Calculated properties

When SnLa2SrO6 [R-3, no. 148] (on the lattice of CaLa2SnO6) is calculated with DFT-r2SCAN, the electron effective mass is 0.65 m0.
When K3TeO3F3 [R3, no. 146] (-3% biaxial strain in the (0001) plane) is calculated with DFT-r2SCAN, the electron effective mass is 0.76 m0.
When AlCoLa2O6 [R-3, no. 148] is calculated with DFT-r2SCAN, the electron effective mass is 1.31 m0.
When KPH [P1] is calculated with vdW-DF2, the electron effective mass is 0.46 m0.
When C2N2O2Se [Pnma, no. 62] (at 1 GPa) is calculated with r2SCAN+D4+SOC, the electron effective mass is 2.08 m0.
We ran r2SCAN+D3(BJ) on C4Cl4S3 [P-1, no. 2] (remark: doubtful) and found that its electron effective mass is 2.21 m0.
We ran DFT-PBEsol on NaLa2O3H [Immm] and found that its electron effective mass is 0.78 m0.
When FeNaRb2Br6 [Fm-3m, no. 225] (on the lattice of Cs2NaFeBr6) is calculated with DFT-HSE06 (remark: doubtful: the result may have an error that comes from the set-up or the analysis), the electron effective mass is 0.83 m0.
We ran DFT-HSE06 on CuCsF6 [R-3, no. 148] (+1.5% biaxial strain in the (10-10) plane) and found that its electron effective mass is 3.63 m0.
We ran DFT-r2SCAN on brookite (titanium dioxide) and found that its electron effective mass is 1.37 m0. Experimentally, TiO2 (anatase, I41/amd) has an electron mass of 1 m_e (single crystal).
We ran SCAN on GaKBr6 [P1, no. 1] (on the lattice of RbGaBr6) (remark: doubtful) and found that its electron effective mass is 2.12 m0.
We ran DFT-PBEsol on Rb3K2AuSb2 [R-3m] and found that its electron effective mass is 0.19 m0.
When Ti2HfSiC4 [P3m1, no. 156] is calculated with AM05, the electron effective mass is 0.63 m0.
When Ba4Zr3TiO12 [P4/mmm] (at 4 GPa) is calculated with DFT-PBEsol, the electron effective mass is 0.68 m0.
We ran DFT-r2SCAN on rhombohedral BiFeO3 [R3c] (+2% biaxial strain in the (11-20) plane, other dimensions held) and found that its electron effective mass is 4.40 m0.
We ran rev-vdW-DF2 on PbGaAlBr6 [R3, no. 146] (+1% uniaxial strain along [11-20], other dimensions held) and found that its electron effective mass is 0.46 m0.
We ran DFT-HSE06 on Rb2PbTe2 [Ibam] (+1.5% biaxial strain in the (001) plane, other dimensions held) (remark: doubtful) and found that its electron effective mass is 0.94 m0.
We ran DFT (LDA) on Bi3SbS3 [P2_1/m, no. 11] and found that its electron effective mass is 0.14 m0.
We ran mTASK on xenon (Xe) [Im-3m, no. 229] and found that its electron effective mass is 0.47 m0.
We ran DFT-PBEsol on RuGdNaH6 [F-43m, no. 216] (remark: doubtful) and found that its electron effective mass is 4.58 m0.
We ran TASK on Sn2HfS5Se [Cm, no. 8] (at 1 GPa) and found that its electron effective mass is 0.85 m0.
We ran HSE06+D3(BJ) on C18H10Te2 [P2_1/c, no. 14] and found that its electron effective mass is 5.53 m0.
We ran DFT-r2SCAN on Ba2KO6Br [R-3, no. 148] and found that its electron effective mass is 0.66 m0.
When ScGe3O6H3 [R3m, no. 160] is calculated with vdW-DF-cx, the electron effective mass is 0.87 m0.
We ran DFT-r2SCAN on Hg2Mg3SSe4 [R3m] and found that its electron effective mass is 0.10 m0.
When Al2IrCoBe8 [P-4m2, no. 115] (at 1.5 GPa) is calculated with DFT-r2SCAN (remark: doubtful), the electron effective mass is 0.37 m0.
When AgScS2O8 [C2/m, no. 12] is calculated with TASK (remark: doubtful), the electron effective mass is 2.58 m0.
We ran DFT-HSE06 on Al4Ga2P3Sb3 [P-4m2, no. 115] (-3.6% biaxial strain in the (001) plane, other dimensions held) and found that its electron effective mass is 0.26 m0.
When Mn2MgSSe2 [Imm2, no. 44] is calculated with DFT-r2SCAN (remark: not the ground state), the electron effective mass is 1.85 m0.
We ran EV93 on C16H8N2 [P-1] (at 4 GPa) and found that its electron effective mass is 1.70 m0.
We ran DFT-PBEsol on GaAlCs2C4O12 [P-1, no. 2] and found that its electron effective mass is 1.33 m0.
When C20H10N4O2 [P-1] (at 3 GPa) is calculated with r2SCAN+D3(BJ), the electron effective mass is 1.39 m0.